DFT results

r2SCAN meta-GGA gives a neutral nitrogen-on-phosphorus antisite defect in In4N2PAs in P3m1, #156 (32-atom host supercell) a DOS within ~0.4 eV of E_F of 0.093 states/eV per atom.
DFT-LDA predicts that a substitutional manganese impurity at the titanium site in Ti2Nb2GaC3 in P63/mmc, #194 (doped with 25% manganese) has a DOS within ~0.4 eV of E_F of 0.445 states/eV per atom, a spin polarisation of the electronic states near the Fermi level of -7.14 %, a net spin magnetic moment per cell of 1.254 μ_B and a largest single-site spin moment (m_max) of 1.408 μ_B.
DFT (PBEsol) gives a neutral Rh vacancy in Ta2RhC in R-3m (28-atom cell) a DOS within ~0.4 eV of E_F of 0.561 states/eV per atom.
WC gives a neutral Nb vacancy in Nb2CP in P63/mmc (32-atom cell) a DOS within ~0.4 eV of E_F of 0.285 states/eV per atom.
vdW-DF2 gives a substitutional boron impurity at the germanium site (next to 4 Sn) in Sn5Ge7 in P3, #143 (1 in every 21 substituted) a DOS within ~0.4 eV of E_F of 0.143 states/eV per atom.
r2SCAN meta-GGA predicts that SmTl9Te6 in I4/m, #87 has a DOS within ~0.4 eV of E_F of 0.402 states/eV per atom, a spin polarisation of the electronic states near the Fermi level of 41.95 % and a largest single-site spin moment (m_max) of 5.198 μ_B.
r²SCAN-L predicts that a substitutional lead impurity at the tin site in Ga5AlSn in P4/mmm, #123 (1 in every 4 substituted) has a DOS within ~0.4 eV of E_F of 0.386 states/eV per atom.
BEEF-vdW gives a substitutional arsenic impurity at the ruthenium site in modified-fluorite RuO2 (1 in every 8 substituted) a DOS within ~0.4 eV of E_F of 0.605 states/eV per atom.
HSEsol predicts that a substitutional cobalt impurity at the nickel site (14-fold site) in Ni3B in Cmcm, #63 (1 in every 18 substituted) has a DOS within ~0.4 eV of E_F of 0.375 states/eV per atom, a spin polarisation of the electronic states near the Fermi level of -4.90 %, a net spin magnetic moment per cell of 2.473 μ_B and a largest single-site spin moment (m_max) of 1.891 μ_B.
vdW-DF-cx gives a neutral aluminum-on-tungsten antisite defect in Ti2WAl in P4/mmm, #123 (32-atom host supercell) a DOS within ~0.4 eV of E_F of 0.661 states/eV per atom.
HSE06 hybrid DFT predicts that Ba3In5 in P63/mmc, #194 has a DOS within ~0.4 eV of E_F of 0.423 states/eV per atom.
rMS-RPBEl gives a substitutional tin impurity at the cobalt site in Ta2Co in I4/mcm, #140 (1 in every 8 substituted) a DOS within ~0.4 eV of E_F of 0.921 states/eV per atom.